Simulation summary

Q: What does LAK give for Heusler Ni2TiGa (space group Fm-3m) (r2SCAN structure) (remark: the lattice has imaginary phonons at 295 K in one or more functionals)?
A: The average carrier speed at the Fermi level is 3.11 ×10⁵ m/s.